Simulation summary

## melt-quenched amorphous InGaZnO4 (quench rate 270 K/ps), O atom (bonded to 1 In, 1 Ga and 2 Zn; 3.13 Å from the defect) at an O vacancy (charge +2; the missing O was bonded to 3 In and 1 Zn; nearest metals In at 1.8 Å, Zn at 2.2 Å, In at 2.4 Å, In at 2.6 Å and Zn at 3.3 Å)
r2SCAN meta-GGA results
remark: not checked against measurements; a learned potential made the glass; includes a lasting rearrangement of the glass; without the cell's charged background, about 0.2 eV higher per unit of positive charge; with the core hole its sign may differ
initial-state O 1s binding-energy shift (relative to its element's mean in the defect-free film): 0.19 eV
initial-state O 1s binding-energy shift (relative to the same atom without the defect): 0.15 eV